## VNbTi2Si4 (space group Pmm2)
PET-OMat-S (machine-learned potential) results
enthalpy of formation: -0.4 eV atom⁻¹

## Cu5Mo (space group R-3c)
GGA-PBE results
N(E) within ~0.4 eV of EF: 0.805 states/eV per atom

## GeCuPF (space group P4/mmm)
PET-MAD-S 1.6 (machine-learned potential) results
remark: without LO-TO splitting
highest-frequency Γ mode without LO–TO splitting: 439 cm⁻¹

## SnPtS2Se2 (space group C2/m)
r²SCAN+rVV10 results
directionally averaged hole effective mass (harmonic mean): 0.410 m0

## MnMgOS (space group Cm)
GGA-PBE results
largest on-site spin moment: 4.374 μ_B

## Ga3P2N (space group Cmc2_1), +2.4% uniaxial deformation along [001]
vdW-DF-cx results
V/N: 18 Å^3/atom

## Sc3Al2N5 (space group C2/m)
r²SCAN results
enthalpy of formation: -1.8 eV atom⁻¹

## Ba3Sn2TiO9 (space group P4/mmm), -1.6% biaxial strain in the (100) plane
r²SCAN results
remark: doubtful
directionally averaged hole effective mass (harmonic mean): 1.316 m0